With HSE06-D3(BJ)//r²SCAN+rVV10, we obtain for the reaction [C3H4F3S]* + MoCl5 → Cl* + [C3H4F3S]MoCl4 at a full inhibitor layer of CF3C2H4SH (bound by CF3C2H4SH + NH2* → C3H4SF3* + NH3; 3.4 per nm²), less one molecule per cell, on amorphous Si3N4 with surface densities of 4.3 NH2 and 4.3 NH per nm² (surface cell area 1.16 nm²) (remark: not checked against measurements; its edge-sharing tetrahedra may be unusually reactive; one patch of a glass that a learned potential made; the reference layer relaxed to a lower form; the slab has a lower form) a saddle-point energy relative to the isolated reactants of 0.02 eV, a reaction barrier from the adsorbed state of 1.18 eV, a reaction energy with the products still adsorbed, referenced to the separated reactants of -1.27 eV and an overall reaction energy, separated reactants to separated products of -0.21 eV.

Calculations on the reaction SiH2Cl2(g) → SiH2Cl* + Cl* (dissociative adsorption; the two halves go to facing atoms of two dimer rows) at whichever two nearby dimer atoms give the lowest path (bare Si and bare Si) on clean Si(001)-2x1 with its in-plane lattice constant changed by +3.0% (2.51 nm² supercell) with RPBE//r²SCAN+rVV10 (remark: r2SCAN+rVV10 missed its lab check on barriers; a bare dimer is flat rather than buckled in some state; a barrierless path may exist; on this stretched face a flat dimer may be lower) yield an energy of the transition state above the separated reactants of 0.47 eV and a reverse activation barrier with an intermediate as starting state of 1.82 eV.

Calculations on the reaction O-H* + HfCl4 → O-HfCl3* + HCl on non-crystalline RuO2 skin on Ru(0001) carrying 3.8 OH groups per nm² (native oxide of ruthenium, modelled) (surface cell area 1.57 nm²) with optB88-vdW//r²SCAN+rVV10 (remark: r2SCAN+rVV10 missed its lab check on barriers; a structure isn't fully relaxed; its electronic state is in doubt; one patch of a glass that a learned potential made) yield a saddle-point energy relative to the isolated reactants of -0.90 eV.

With r²SCAN+rVV10, we obtain for the reaction P=O + NH3 → P(NH2)-OH of one molecule with one P=O bond in Si28B6P4O75 glass (a borophosphosilicate with Si, B and P in the atomic proportions 14:3:2) (at one 1.46 Å bond picked for a low product, with the attacked P bonded to 4 O, and the double bond's O to 1 P) (remark: barely checked against measurements; the glass is a bond-switching model; probably about 0.2 eV too low, to judge by coupled cluster on molecules) a transition state energy ETS (referenced to the free gas and pristine glass) of 1.96 eV.

With RPBE//r²SCAN+rVV10, we obtain for the ligand transfer F* + BCl3 → Cl* + BFCl2, which hands Cl to a top Hf atom (originally bonded to 5 F and 3 O; already with 2 Cl in place of as many F; already 2.8 Å from its original site) on fluorinated (-111) surface of monoclinic HfO2 with 18.3 F atoms per nm² (1.31 nm² supercell) (remark: r2SCAN+rVV10 missed its lab check on barriers; a higher saddle may lie on the way; other bonds change too; the saddle covers only a later part of the step; the starting surface has a lower form; the surface is metastable, as it has a lower form) a ΔETS (relative to the separated reactants) of 0.97 eV.

With rev-vdW-DF2 on r²SCAN+rVV10 geometries, we obtain for the reaction Si-O + H2O → Si-OH + H-O of one molecule with one Si-O bond in Si36O75H6 model of amorphous SiO2 with a 1:6 OH-to-Si ratio (for cleavage of one 1.64 Å bond selected for a low transition-state energy, where the attacked Si has 4 O neighbors and the departing O has 2 Si neighbors, with an Si–O–Si angle of 120°) (remark: barely checked against measurements; the glass is a bond-switching model; probably about 0.2 eV too low, to judge by coupled cluster on molecules) a transition state energy ETS (referenced to the free gas and pristine glass) of 0.42 eV and an energy barrier relative to the most stable pre-reaction complex at the bond of 0.92 eV.

With r²SCAN on r²SCAN+rVV10 geometries, we obtain for the reaction Si-N + H2O → Si-OH + H-N of one molecule with one Si-N bond in amorphous hydrogenated silicon carbonitride (a-SiCN:H) containing 21 at.% hydrogen (Si46N32C26H28 model) (one typical 1.79 Å Si–N bond, bonded neighbours: 3 N and 1 C for the target Si, 3 Si for the outgoing N, whose back-bonds lie at 116° and 120° to the bond) (remark: barely checked against measurements; the glass is a bond-switching model; this glass's gap and easiest reactions may be those of defects; probably about 0.2 eV too low, to judge by coupled cluster on molecules; the attacked bond doesn't fully break; a higher saddle may lie on the way) a transition state energy ETS (referenced to the free gas and pristine glass) of 1.66 eV and an energy barrier relative to the most stable pre-reaction complex at the bond of 2.00 eV.

With rev-vdW-DF2//r²SCAN+rVV10, we obtain for the reaction MoOF4 → MoOF3* + F* at a full inhibitor layer of acetylacetone (enol) (bound by Hacac → C5H7O2* + ½ H2; 3.4 per nm²) on bare TiN(100) surface (surface cell area 1.78 nm²) (remark: not checked against measurements) a saddle-point energy relative to the isolated reactants of 0.35 eV, a shift of the transition-state energy by the inhibitor, inhibited less uninhibited surface, each at its best site of 3.60 eV and a reaction energy with the products still adsorbed, referenced to the separated reactants of -1.05 eV.

Calculations on the reaction Ru(C6H6)(chd) → C12H13Ru* + H* (by C-H scission; Ru(C6H6)(chd) = (benzene)(1,3-cyclohexadiene)ruthenium) at a full inhibitor layer of acetylacetone (enol) (bound by Hacac → C5H7O2* + ½ H2; 2.5 per nm²) on bare ruthenium(0001) (surface cell area 1.57 nm²) with rev-vdW-DF2//r²SCAN+rVV10 (remark: not checked against measurements; an unconfirmed saddle; the inhibitors move aside, over an unknown barrier) yield a saddle-point energy relative to the isolated reactants of 0.44 eV, a reaction barrier from the adsorbed state of 1.20 eV and a shift of the transition-state energy by the inhibitor, inhibited less uninhibited surface, each at its best site of 3.06 eV.

Calculations on the reaction O-H* + Ru(EtCp)(dmpd) → O-Ru(EtCp)* + Hdmpd (Ru(EtCp)(dmpd) = (2,4-dimethylpentadienyl)(ethylcyclopentadienyl)ruthenium) at a full inhibitor layer of butylphosphonic acid (bound by BuPO3H2 + OH* → PC4H10O3* + H2O; 3.4 per nm²) on amorphous SiO2 with 4.1 OH per nm² (1.45 nm² cell) with ωB97M-V//r²SCAN+rVV10 (remark: not checked against measurements; from a constrained structure, not a true saddle; one patch of a glass that a learned potential made; the slab has a lower form) yield a saddle-point energy relative to the isolated reactants of 2.59 eV, a reaction barrier from the adsorbed state of 3.57 eV and a shift of the transition-state energy by the inhibitor, inhibited less uninhibited surface, each at its best site of 3.04 eV.

With rev-vdW-DF2 on r²SCAN+rVV10 geometries, we obtain for the reaction Si-H + NH3 → Si-NH2 + H2 of one molecule with one Si-H bond in amorphous hydrogenated silicon carbonitride (a-SiCN:H) containing 39 at.% hydrogen (Si36N22C28H54 model) (at one Si–H bond of length 1.49 Å chosen for a low saddle-point energy, with nearest neighbours 1 H, 1 N and 2 C for the attacked atom and 1 Si for the leaving atom) (remark: barely checked against measurements; the glass is a bond-switching model; probably about 0.2 eV too low, to judge by coupled cluster on molecules; the highest of 2 saddles) a transition state energy ETS (referenced to the free gas and pristine glass) of 1.02 eV and an energy barrier relative to the most stable pre-reaction complex at the bond of 1.57 eV.

With optB88-vdW//r²SCAN+rVV10, we obtain for the reaction MoCp2H2 → MoH(C5H5)2* + H* (MoCp2H2 = bis(cyclopentadienyl)dihydridomolybdenum) at a full inhibitor layer of aniline (bound by aniline → C6H6N* + ½ H2; 2.0 per nm²), less one molecule per cell, on bare W(110) (1.48 nm² cell) (remark: not checked against measurements; an unconfirmed saddle) a saddle-point energy relative to the isolated reactants of -3.88 eV, a reaction barrier from the adsorbed state of 0.03 eV and a shift of the transition-state energy by the inhibitor, inhibited less uninhibited surface, each at its best site of 0.38 eV.

Calculations on the reaction [C5H4N]* + MoO2Cl2 → Cl* + [C5H4N]MoO2Cl* at a full inhibitor layer of pyridine (bound by pyridine → C5H4N* + ½ H2; 4.7 per nm²) on bare copper(111) (surface cell area 1.48 nm²) with r²SCAN+rVV10 (remark: not checked against measurements; from a constrained structure, not a true saddle) yield a saddle-point energy relative to the isolated reactants of 0.29 eV.

With r²SCAN on r²SCAN+rVV10 geometries, we obtain for the reaction Si-O + H2O → Si-OH + H-O of one molecule with one Si-O bond in ZrSiO4 in the amorphous state (at one typical 1.64 Å bond of the attacked SiO4 unit, leaving O shared by 1 Si and 2 Zr, its other bonds at 113° and 132° to this one) (remark: barely checked against measurements; a learned potential made the glass; other bonds change too; probably about 0.2 eV too low, to judge by coupled cluster on molecules; the search is unsure in glasses with a metal; the highest of 3 saddles; the H passes by way of another atom; a higher saddle may lie on the way) a transition state energy ETS (referenced to the free gas and pristine glass) of 1.32 eV.

Calculations on the reaction [C4H9O3P]H* + Ru(EtCp)2 → [C4H9O3P]Ru(EtCp)* + EtCpH (Ru(EtCp)2 = bis(ethylcyclopentadienyl)ruthenium) at a full inhibitor layer of butylphosphonic acid (bound by BuPO3H2 + OH* → PC4H10O3* + H2O; 1.4 per nm²), less one molecule per cell, on a-WO3 with 4.1 OH/nm² (W native oxide model) (surface cell area 1.46 nm²) with r²SCAN+rVV10 (remark: not checked against measurements; one patch of a glass that a learned potential made) yield a saddle-point energy relative to the isolated reactants of 1.02 eV, a reaction barrier from the adsorbed state of 2.39 eV, a reaction energy with the products still adsorbed, referenced to the separated reactants of -0.16 eV and an overall reaction energy, separated reactants to separated products of 1.90 eV.

With r²SCAN+rVV10, we obtain for the reaction Hf(NMe2)4 → Hf(NMe2)3* + NMe2* (Hf(NMe2)4 = tetrakis(dimethylamido)hafnium) at a full inhibitor layer of aniline (bound by aniline → C6H6N* + ½ H2; 2.0 per nm²) on bare cobalt(0001) (surface cell area 1.47 nm²) (remark: not checked against measurements; the inhibitors move aside, over an unknown barrier) a saddle-point energy relative to the isolated reactants of -0.07 eV, a reaction barrier from the adsorbed state of 0.81 eV and a reaction energy with the products still adsorbed, referenced to the separated reactants of -0.82 eV.